formula	space group	theory	calculated bandgap [eV]
tetragonal Y4AlAs5	I4/m	HSE06 hybrid DFT	0.00